Simulation summary

1. Cl as an interstitial at the interface of ZrSi2(010) on Si(001), 1.69×10¹⁴ per cm²: r²SCAN (remark: another sort of site lies lower; the contact is strongly strained; a lone dopant may differ; an idealized interface; this method failed its lab check) solute partitioning energy from silicon into ZrSi2 -1.60 eV
2. chlorine on an interstitial interface site of a NiGe(010) film on Ge(001), 2D concentration of 1.55×10¹⁴ atoms per cm²: HSE06 (remark: another sort of site lies lower; a nearly equal site gives another shift; a lone dopant may differ; an idealized interface; the same calculation in r2SCAN failed its lab check) solute partitioning energy from germanium into NiGe 1.32 eV